Calculated properties

* dried a-SiO$_2$ with strained, exposed Si sites and 1.4 free OH/nm², reaction HfCl4 → HfCl3* + Cl* at a full inhibitor layer of butanethiol (bound by BuSH → C4H9S* + H*; 0.7 per nm²), A = 1.45 nm² per cell: rev-vdW-DF2//r²SCAN+rVV10 (remark: not checked against measurements; from a constrained structure, not a true saddle; one patch of a glass that a learned potential made; the slab has a lower form) E$_{TS}$ − E(separated reactants) -0.76 eV, activation energy from the adsorbed state 0.04 eV, increase in TS energy caused by the inhibitor, relative to the uninhibited surface, each at its best site -0.16 eV